{"compound": "germanium-I", "system": "substitutional Cu dopant (Cu_Ge), at the measured lattice, charge -3, atom: Cu with 4 Ge at 2.28 Å, part of the defect", "method": "PBEsol ΔSCF on r²SCAN geometries", "remark": "such values missed their lab check, which had only other elements; one k-point can split like atoms by about 0.3 eV; less sure, as charge may have moved towards the hole", "Cu 2p BE shift referenced to the Cu_i defect with charge +1 [eV]": -1.31}
{"compound": "Cu2O (copper(I) oxide)", "space_group": "#224", "system": "O vacancy (V_O), charge 0, atom: Cu with 1 O at 1.94 Å and 3 Cu at 2.43 to 2.44 Å, 1.5 Å from the defect", "method": "r²SCAN ΔSCF", "remark": "such values missed their lab check, which had only other elements", "EB(Cu 2p) − EB(Cu 2p, perfect crystal) [eV]": -0.07, "initial-state contribution to the Cu 2p core-level shift relative to the perfect crystal [eV]": -0.09, "ΔEB(Cu 2p) due to final-state effects (vs. the pristine host) [eV]": 0.02}
{"compound": "c-silicon", "system": "defect pair of a substitutional Zn dopant and a Cu interstitial defect (Zn_Si–Cu_i), charge -1, atom: Cu with 1 Zn at 2.30 Å and 9 Si at 2.51 to 2.89 Å, part of the defect", "method": "r²SCAN ΔSCF", "remark": "such values missed their lab check, which had only other elements; one k-point can split like atoms by about 0.3 eV", "Cu 2p BE shift referenced to the Cu_i defect with charge +1 [eV]": -1.12, "initial-state term of ΔEB(Cu 2p) (reference: interstitial Cu, defect charge +1) [eV]": -1.06, "core-hole screening contribution to the Cu 2p binding-energy shift with respect to the copper interstitial with charge +1 [eV]": -0.06}
{"compound": "4H-silicon carbide", "space_group": "#186", "system": "Cu interstitial defect (Cu_i), 4H polytype, charge +1, atom: Cu with 4 C at 1.96 to 1.97 Å and 6 Si at 2.30 Å, part of the defect", "method": "HSE06 ΔSCF on r²SCAN geometries", "remark": "such values missed their lab check, which had only other elements", "Cu 2p core-level binding energy shift relative to substitutional Cu on the Si site in charge state -3 [eV]": 4.98}
{"compound": "alpha-quartz silica", "space_group": "#154", "system": "defect pair of O-site C and a Cu interstitial defect (C_O–Cu_i), charge -1, atom: Cu with 2 O at 1.79 to 1.87 Å, part of the defect", "method": "HSE06 ΔSCF on r²SCAN geometries", "remark": "such values missed their lab check, which had only other elements", "Cu 2p BE shift referenced to the Cu_i defect with charge +1 [eV]": -2.45}